{"compound": "IrPtSi2", "space_group": "P21/c", "system": "2/2 SL", "method": "r2SCAN meta-GGA", "Pt–neighbour distance averaged over the 10 closest atoms [Å]": 2.680, "Ir–neighbour distance averaged over the 10 closest atoms [Å]": 2.637}